Computed values

Q: What does r2SCAN+D3(BJ) give for LaSc2H3At6 [Cm]?
A: The lowest ω_opt(Γ) (< 0 if imaginary) is 48.71 1/cm.

Task: estimate the r2SCAN+D3(BJ) result for CuCl3 [C2/m].
Answer: lattice parameter along the a axis 5.953 Å, lattice parameter b 10.28 Å, length of lattice vector c 5.975 Å, mass density 3.258 g/cm3, average nearest-neighbor distance ⟨d_NN⟩ 2.328 Å and β angle of the conventional unit cell 108.7 degrees

Q: What does PBEsol give for Ti5Si [Cmmm] (remark: doubtful: it relaxed to a cell whose proportions differ from the given one's by over 8%)?
A: The mean density of states in a window of roughly ±0.4 eV centred on E_F is 1.324 states/eV per atom.

Task: estimate the r2SCAN+SOC result for Sc4InAl [P-6m2] (+3% shear deformation between [0001] and [1-100]).
Answer: mean density of states in a window of roughly ±0.2 eV centred on E_F 1.258 states/eV per atom, strain energy E_s 3.098 meV per atom and shearing stress 1.499 GPa

Q: What does HISS+SOC give for WAl3 [Pm-3m] (remark: doubtful: the k-mesh, or the interpolation on it, may be too coarse)?
A: The mean density of states in a window of roughly ±0.2 eV centred on E_F is 0.667 states/eV per atom and the mean magnitude of the group velocity on the Fermi surface is 3.952 10⁵ m/s.

Task: estimate the PBEsol result for YScIn2N4 [R-3m].
Answer: directionally averaged hole effective mass (harmonic mean) 0.608 m0, shear modulus (VRH average) 96.67 GPa, VRH-averaged elastic modulus E 246.7 GPa, c11 352.1 GPa and c12 113.9 GPa

Task: estimate the PBEsol result for Cs2ZnF4 [I4/mmm].
Answer: mean long-wavelength refractive index 1.606 and optical anisotropy Δn (n_e − n_o) -0.011

Q: What does r2SCAN+D3(BJ) give for Lu4N2S2Se [C2/m]?
A: The volume is 20.0 Å³ per atom.

Task: estimate the PBEsol result for CsRbS [P63/mmc].
Answer: enthalpy of formation -1.00 eV per atom

Task: estimate the r2SCAN result for SrCaCdAsSb [Cmc21] (+2% uniaxial strain along [100]) (remark: without LO-TO splitting).
Answer: highest optical phonon frequency at Γ 216 1/cm

Q: What does r2SCAN give for Rh10SnPb [C2/m] (+2% uniaxial strain along [100], other dimensions held)?
A: The average nearest-neighbor distance ⟨d_NN⟩ is 2.709 Å, the shortest center-to-vertex distance in the Rh coordination polyhedron is 2.665 Å and the longest center-to-vertex distance in the Rh coordination polyhedron is 2.842 Å.

Task: estimate the r2SCAN result for Mn2P [P4/nmm] (remark: not the ground state; doubtful; without LO-TO splitting).
Answer: highest optical phonon frequency at Γ 418 1/cm

Q: What does PET-OMat-S (machine-learned potential) give for LiVO2 [R-3m] (remark: doubtful: it relaxed to a cell whose proportions differ from the given one's by over 8%)?
A: The volume is 9.5 Å³ per atom.

Q: What does r2SCAN give for Fe2Pd7 [Fmmm]?
A: The mean density of states in a window of roughly ±0.4 eV centred on E_F is 0.630 states/eV per atom, the spin polarization P close to the Fermi level is -51.16 % and the maximum local spin moment is 3.564 μB.

Q: What does PBEsol give for MnFeNi [Imm2] (remark: doubtful)?
A: The lowest ω_opt(Γ) (< 0 if imaginary) is 186.1 1/cm.

Task: estimate the HSE06 result for Ba2AgMg [Amm2] (remark: without LO-TO splitting).
Answer: highest optical phonon frequency at Γ 169 1/cm

Task: estimate the SCAN+rVV10 result for SnAs [C2/m].
Answer: volume 27.7 Å³ per atom

Task: estimate the HSE06 result for YAgSSe [R-3m] (remark: doubtful: it includes the strain energy of another functional's geometry).
Answer: enthalpy of formation -1.46 eV per atom

Q: What does MACE-MPA-0 (machine-learned potential) give for CaLi2As2 [P-3m1]?
A: The enthalpy of formation is -0.58 eV per atom.

Q: What does r2SCAN give for Ga3Al4Sb7 [I-4m2]?
A: The volume is 29.2 Å³ per atom.

Q: What does AM05 give for Hf3Si4C7 [R3m]?
A: The calculated E_gap is 0.87 eV.

Q: What does PBEsol give for RuRh2Ag [P3m1]?
A: The bulk modulus B_0 is 235 GPa.

Q: What does BLYP give for ScPdCuSn [F-43m]?
A: The c44 is 40.57 GPa and the Poisson's ratio (Voigt–Reuss–Hill average) is 0.413.

Q: What does PBEsol give for fluorite-type NiSi2 (-2.25% (110) biaxial strain, out-of-plane dimension fixed)?
A: The ρ(300 K) is 11.3 μΩ-cm.
In the lab, unstrained NiSi2 (Fm-3m) shows a resistivity of 50 μΩ cm.